Simulation summary

At the PBEsol+SOC level, CoNi (C2/m) shows a net spin moment of 1.17 Bohr magnetons per atom. Experimentally, Co0.5Ni0.5 (alloy, fcc, Fm-3m) has a saturation moment per atom of 1.173 μB (298 K).
At the r²SCAN level, ordered Mg0.25Hg0.75Se (Pmm2) shows an energy difference ΔE with respect to the I-42m ordered configuration of -1.783 meV per atom.
According to PBEsol, tetragonal Heusler MnRh2Sb has an electronic DOS in a window of about ±0.2 eV centered on the Fermi energy of 0.353 states/eV per atom, a mean Fermi speed of 5.263 10⁵ m/s, a spin polarization near the Fermi level of 12.30 %, a G_VRH of 76.28 GPa, an E_Hill of 202.9 GPa and a C11 of 267.3 GPa.
At the PBEsol level, NpNi2Ge2 (I4/mmm) (remark: not the ground state; doubtful) shows an atomic volume of 15.6 A^3/atom.